We ran r2SCAN on InMgLaSr [P4mm, no. 99] and found that its magnitude of CQ(La) is 22.1 MHz, its highest La NQR frequency is 4.73 MHz, its principal EFG component Vzz at the Mg site is 0.86 ×10²¹ V/m², its magnesium electric field gradient (EFG) asymmetry parameter is 0.00, its magnitude of CQ(Mg) is 4.15 MHz and its highest Mg NQR frequency is 1.25 MHz. When MgTi4O8 [F-43m] is calculated with r2SCAN+U, the magnitude of CQ(Ti) is 19.5 MHz and the highest Ti NQR frequency is 4.15 MHz.